siloxane-bridged α-quartz SiO$_{2}$(0001) with 2.8 HBr/nm² adsorbed on the bare surface, reaction HBr(g) → HBr(surface, split or whole), simulation cell with a 1.44 nm² cross-section parallel to the surface; RPBE//r2SCAN+rVV10 (remark: not checked against measurements; a rebuilt layer, which a real surface needn't reach); average reaction energy from zero to this coverage: -0.41 eV; ΔE$_{r}$ averaged over the coverage interval starting at 1.4 nm⁻² and ending at this coverage: -0.24 eV
HBr/m-ZrO$_{2}$($\bar{1}$11) at a coverage of 5.3 HBr per nm², starting from the clean surface, reaction HBr(g) → HBr(surface, split or whole), simulation cell with a 1.33 nm² cross-section parallel to the surface; r2SCAN+rVV10 (remark: not checked against measurements; a rebuilt layer, which a real surface needn't reach); average reaction energy from zero to this coverage: -1.74 eV; ΔE$_{r}$ averaged over the coverage interval starting at 3.0 nm⁻² and ending at this coverage: -1.33 eV
a-HfO$_{2}$ (initially 6.7 OH/nm²) with 5.0 OH/nm² replaced by F, reaction OH(surface) + HF(g) → F(surface) + H2O(g), simulation cell with a 1.20 nm² cross-section parallel to the surface; RPBE//r2SCAN+rVV10 (remark: not checked against measurements; a rebuilt layer, which a real surface needn't reach; one patch of a glass that a learned potential made); average reaction energy from zero to this coverage: -0.55 eV; ΔE$_{r}$ averaged over the coverage interval starting at 3.3 nm⁻² and ending at this coverage: -0.40 eV
monolayer MoS2, after adsorbing 8.6 H per nm², reaction H(g) → H(surface), 1.40 nm² cell; rev-vdW-DF2//r2SCAN+rVV10 (remark: not checked against measurements; a rebuilt layer, which a real surface needn't reach); average reaction energy from zero to this coverage: -1.54 eV
O/Al(100) with 25.1 O atoms nm⁻² adsorbed on the originally clean surface, reaction O(g) → O(surface), simulation cell with a 1.27 nm² cross-section parallel to the surface; RPBE//r2SCAN+rVV10 (remark: r2SCAN+rVV10 missed its lab check; a rebuilt layer, which a real surface needn't reach); average reaction energy from zero to this coverage: -7.27 eV
Si(100)-(2×1), with one H on each dimer atom, after replacing 3.4 H per nm² by I, reaction H(surface) + HI(g) → I(surface) + H2(g), 1.18 nm² cell; RPBE//r2SCAN+rVV10 (remark: r2SCAN+rVV10 missed its lab check on metals); average reaction energy from zero to this coverage: -0.66 eV; ΔE$_{r}$ averaged over the coverage interval starting at 1.7 nm⁻² and ending at this coverage: -0.64 eV
Si0.5Ge0.5(100)-(2×1), with one Cl on each dimer atom, after adsorbing 19.6 O per nm², reaction 1/2 O2(g) → O(surface), 1.23 nm² cell; r2SCAN+rVV10 (remark: this method missed its lab check on metals; a rebuilt layer, which a real surface needn't reach; one random arrangement of the alloy); average reaction energy from zero to this coverage: -3.92 eV; ΔE$_{r}$ averaged over the coverage interval starting at 13.1 nm⁻² and ending at this coverage: -4.04 eV
F/Cu(111) with 1.5 F atoms nm⁻² adsorbed on the originally clean surface, reaction HF(g) → F(surface) + 1/2 H2(g), simulation cell with a 0.66 nm² cross-section parallel to the surface; rev-vdW-DF2//r2SCAN+rVV10 (remark: r2SCAN+rVV10 missed its lab check); average reaction energy from zero to this coverage: -0.10 eV
rearranged form of amorphous Si3N4 with F and NH, after replacing 5.2 N per nm² by 3 F each, reaction N(surface) + 3 HF(g) → 3 F(surface) + NH3(g), simulation cell with a 1.16 nm² cross-section parallel to the surface; HSE06//r2SCAN+rVV10 (remark: not checked against measurements; a rebuilt layer, which a real surface needn't reach; its edge-sharing tetrahedra may be unusually reactive; one patch of a glass that a learned potential made); average reaction energy from zero to this coverage: -3.09 eV; ΔE$_{r}$ averaged over the coverage interval starting at 3.4 nm⁻² and ending at this coverage: -2.27 eV
HF-treated amorphous Al$_{2}$O$_{3}$ (bare before treatment, 0.9 HF/nm² adsorbed), reaction HF(g) → HF(surface, split or whole), simulation cell with a 1.11 nm² cross-section parallel to the surface; r2SCAN+rVV10 (remark: not checked against measurements; a rebuilt layer, which a real surface needn't reach; one patch of a glass that a learned potential made); average reaction energy from zero to this coverage: -2.80 eV
rearranged form of amorphous InGaZnO4 with OH, after replacing 6.9 OH per nm² by Cl, reaction OH(surface) + HCl(g) → Cl(surface) + H2O(g), 1.16 nm² cell; rev-vdW-DF2//r2SCAN+rVV10 (remark: not checked against measurements; a rebuilt layer, which a real surface needn't reach; one patch of a glass that a learned potential made); average reaction energy from zero to this coverage: -0.37 eV; ΔE$_{r}$ averaged over the coverage interval starting at 5.2 nm⁻² and ending at this coverage: -0.01 eV
In$_{2}$O$_{3}$(111) (bixbyite phase, hydroxylated, 3.4 μ-OH/nm²) + 1.1 adsorbed HCl/nm², reaction HCl(g) → HCl(surface, split or whole), simulation cell with a 1.78 nm² cross-section parallel to the surface; rev-vdW-DF2//r2SCAN+rVV10 (remark: not checked against measurements; a rebuilt layer, which a real surface needn't reach); average reaction energy from zero to this coverage: -1.87 eV; ΔE$_{r}$ averaged over the coverage interval starting at 0.6 nm⁻² and ending at this coverage: -1.83 eV
F/Mo(100) with 30.3 F atoms nm⁻² adsorbed on the originally clean surface, reaction HF(g) → F(surface) + 1/2 H2(g), simulation cell with a 0.79 nm² cross-section parallel to the surface; r2SCAN+rVV10 (remark: this method missed its lab check; a rebuilt layer, which a real surface needn't reach; its electronic state is in doubt; r2SCAN+rVV10's magnetism here may be an artefact); average reaction energy from zero to this coverage: -0.95 eV
clean (10$\bar{1}$0) surface of AlN following HBr adsorption to a coverage of 9.7 molecules/nm², reaction HBr(g) → HBr(surface, split or whole), simulation cell with a 0.93 nm² cross-section parallel to the surface; RPBE//r2SCAN+rVV10 (remark: not checked against measurements; a rebuilt layer, which a real surface needn't reach); average reaction energy from zero to this coverage: -1.73 eV; ΔE$_{r}$ averaged over the coverage interval starting at 6.5 nm⁻² and ending at this coverage: -0.63 eV
S/Ir(111) with 15.7 S atoms nm⁻² adsorbed on the originally clean surface, reaction 1/2 S2(g) → S(surface), simulation cell with a 0.76 nm² cross-section parallel to the surface; r2SCAN+rVV10 (remark: this method missed its lab check; a rebuilt layer, which a real surface needn't reach); average reaction energy from zero to this coverage: -1.59 eV; ΔE$_{r}$ averaged over the coverage interval starting at 11.8 nm⁻² and ending at this coverage: -0.61 eV
clean (110) surface of InP following HCl adsorption to a coverage of 8.2 molecules/nm², reaction HCl(g) → HCl(surface, split or whole), simulation cell with a 1.47 nm² cross-section parallel to the surface; r2SCAN+rVV10 (remark: this method missed its lab check on metals; a rebuilt layer, which a real surface needn't reach); average reaction energy from zero to this coverage: -1.16 eV; ΔE$_{r}$ averaged over the coverage interval starting at 6.1 nm⁻² and ending at this coverage: -0.69 eV